First-principles data

We ran transition-state theory on optB88-vdW//r2SCAN+rVV10 on the reaction MoCl5 → MoCl4* + Cl* at a full inhibitor layer of acetic acid (bound by AcOH + OH* → C2H3O2* + H2O; 4.5 per nm²), less one molecule per cell, on hydroxylated m-ZrO2(-111), bridging OH coverage 4.5 nm⁻² (A = 1.33 nm², P = 10 Pa) (remark: not checked against measurements; a higher saddle may lie on the way; an unconfirmed saddle; with estimated vibrations) and found that its log10 of the rate constant from the adsorbed state in s⁻¹ at 400 °C is 7.3.

We ran RPBE//r2SCAN+rVV10 on the etch step *AlF + *NH + HF(g) → *AlF-F + *NH-H (HF splitting its H-F bond over AlF and NH) on AlN(10-10) surface passivated with one fluorine atom on every top-layer aluminum and one hydrogen atom on every top-layer nitrogen (in-plane cell area of 0.93 nm²) (remark: not checked against measurements) and found that its reactant adsorption energy (negative if bound) is -0.15 eV and its relative energy of the product (separated reactants = 0) is 1.51 eV.

When the reaction Si-O + H2O → Si-OH + H-O of one molecule with one Si-O bond in borosilicate glass (Si30B8O72 model, Si:B = 15:4) (lowest located in a site search for this bond type) is calculated with rev-vdW-DF2 on r2SCAN+rVV10 geometries (remark: barely checked against measurements; the glass is a bond-switching model; probably about 0.2 eV too low, to judge by coupled cluster on molecules), the ETS (vs. free gas + empty glass) is 0.42 eV.

We ran RPBE on the Si-terminated fluorite CoSi2(111) / 4 atomic planes of hcp Ru(0001) / Si-terminated fluorite CoSi2(111) junction (stack listed bottom to top, 7:13:7 surface unit cells, maximum strain 1.3%, twist between close-packed rows of successive crystals 5° then 5°, leads aligned) (remark: the same calculation in r2SCAN missed its lab check; an idealized interface) and found that its work of adhesion Wad between the Ru layer and the top CoSi2 layer is 3.23 J/m^2.

We ran LAK on r2SCAN geometries on an In atom (bonded to 6 O; 3.83 Å from the defect) at an O vacancy holding two H (charge +2; as one H on metal and a hydroxyl; the missing O was bonded to 2 In and 2 Zn; nearest metals Zn at 1.8 Å, Zn at 2.3 Å, In at 2.5 Å, In at 2.6 Å and Zn at 2.8 Å) in a-InZnO (In:Zn = 1:3) (remark: such values missed their lab check, which had only other elements; a learned potential made the glass) and found that its ¹¹⁵In NMR quadrupolar coupling parameter C_Q is -80 MHz.

We ran DFT-PBEsol on a Mg(i) center in alpha-quartz SiO2 (lowest-energy state along the hop path) (remark: not checked against measurements) and found that its relaxation volume of the defect with charge +2, electron chemical potential at the VBM is 1.4 Å³ and its ΔV_rel (q = +2, EF = EC) is 26.4 Å³.

When gaseous C2F3⁻ (singlet, anion of: trifluorovinyl radical) is calculated with ωB97X-D3(BJ), the lowest F Hirshfeld atomic charge is -0.21 e, the Hirshfeld charge of the most positive fluorine atom is -0.14 e, the lowest C Hirshfeld atomic charge is -0.43 e and the Hirshfeld charge of the most positive carbon atom is -0.06 e.

When Mo(CO)6 adsorbed on a full inhibitor layer of benzaldehyde (bound by benzaldehyde → C7H5O* + ½ H2; 2.0 per nm²) on clean W(110) (supercell area of 1.48 nm²) is calculated with transition-state theory on r2SCAN+rVV10 (remark: not checked against measurements; with estimated vibrations), the Arrhenius desorption activation energy of the intact molecule at 250 °C is 0.70 eV, the log10(ν_des / s⁻¹) for desorption of the intact molecule at 250 °C is 19.5, the log10[k_des,mol (s⁻¹)] at 150 °C is 11.1 and the log10[k_des,mol (s⁻¹)] at 250 °C is 12.7.